Simulation summary

Task: estimate the PBEsol result for Tl2MnSnS4 (I-42m).
Answer: bulk modulus 33 GPa

Q: What does HSE06 give for LaAl2SiSn (P3m1, #156)?
A: The bulk modulus is 67 GPa.

Q: What does r2SCAN give for ordered MgSn0.5Si0.5P2 (I-4, #82)?
A: The bulk modulus is 71 GPa.

Q: What does PET-OMAD-S (machine-learned potential) give for Sr2InSi (Amm2, #38)?
A: The bulk modulus is 34 GPa.

Q: What does r2SCAN give for chalcopyrite CuBS2?
A: The bulk modulus is 123 GPa.

Task: estimate the rigid-ion Morse (force field) result for Sr2Sc2O5 (P4/mmm, #123).
Answer: bulk modulus 119 GPa

Task: estimate the HSE06 result for Ta2VCo2Cu (C2/m).
Answer: bulk modulus 237 GPa

Q: What does MACE-MPA-0 (machine-learned potential) give for ordered Cd0.8Zn0.2S0.2Se0.8 (R3m, #160)?
A: The bulk modulus is 44 GPa.

Q: What does PET-MAD-S 1.6 (machine-learned potential) give for AlB4N5 (I-4m2)?
A: The bulk modulus is 317 GPa.

Q: What does PBEsol give for Pd2In2Sn (P-3m1, #164)?
A: The bulk modulus is 106 GPa.

Q: What does PET-OMat-S (machine-learned potential) give for Sr2ScAg3 (P4/mmm, #123)?
A: The bulk modulus is 40 GPa.

Q: What does PET-MAD-S 1.6 (machine-learned potential) give for ordered Mg0.25Hg0.5Zn0.25Te (Pmm2, #25)?
A: The bulk modulus is 41 GPa.